{"formula": "CrTa2O6", "sg": "P42/mnm, tetragonal", "case": "(110) facet, 3 O termination above Cr2Ta4O6", "xc": "r2SCAN meta-GGA", "change in distance of the outermost O atoms from the slab midplane on relaxation [Å]": -0.02}
{"formula": "YAl3N4", "sg": "Cm, monoclinic", "case": "N monovacancy, Wyck. 2a, frac. coords. 0.57 0 0.27", "xc": "DD-RSH-CAM", "remark": "further charges may be stable", "transition level ε(3+/2+) measured from the VBM [eV]": 0.94, "transition level ε(3+/2+) measured down from the CBM [eV]": 3.36, "transition level ε(2+/+) measured from the VBM [eV]": 1.87, "transition level ε(2+/+) measured down from the CBM [eV]": 2.43, "transition level ε(+/0) measured from the VBM [eV]": 3.08, "transition level ε(+/0) measured down from the CBM [eV]": 1.22}
{"formula": "zirconia", "sg": "P42/nmc, tetragonal", "case": "O monovacancy", "xc": "HSE06 hybrid DFT", "remark": "further charges may be stable", "transition level ε(2+/0) measured from the VBM [eV]": 4.53, "transition level ε(2+/0) measured down from the CBM [eV]": 1.18}
{"formula": "YInSeS", "sg": "R3m", "xc": "r2SCAN+rVV10", "energy above the ground-state hull [meV atom⁻¹]": 86, "cohesive energy [eV atom⁻¹]": 4.74, "ρ_calc [g cm⁻³]": 4.82}
{"formula": "TeSe2", "sg": "C2/m, monoclinic", "case": "(111) facet, a half layer of TeSe2 termination above TeSe2", "xc": "r2SCAN+rVV10", "specific surface energy [J/m2]": 0.27}
{"formula": "LiF", "case": "Schottky pair, rock-salt", "xc": "CCSD(T) embedded in RPA+", "remark": "The program warned of coarse_exchange_mesh", "E_f (infinitely separated, fully charged defects) [eV]": 2.35}
{"formula": "AgNiF3", "sg": "Cmcm, orthorhombic", "case": "(001) facet, AgF termination above F, from the bulk band edges", "xc": "r2SCAN+U", "VBM depth below vacuum [eV]": 6.42}
{"formula": "SiSe2", "sg": "P21/c", "case": "Se on Si's site, site 4e at 0.12 0.06 0.12, in the growth that favours it most", "xc": "r2SCAN+rVV10 with HSE06 band edges", "remark": "further charges may be stable", "ΔH_f (E_F = E_VBM + E_g/2) [eV]": 1.50}